Calculated properties

Q: What does r²SCAN+rVV10 give for the band of the Si-O stretch of OH bonded to Si (mixed with the motion of the slab's own bonds; the lower in wavenumber of 2 such; one mode per cell) at the reacting site after the step O-H* + HfCl4 → O-HfCl3* + HCl on OH-terminated α-cristobalite SiO2(101) with 4.9 single Si-OH groups per nm² (1.6 nm² supercell) (remark: the product may have lower forms)?
A: The contribution of the assigned motion to the band is 73 %.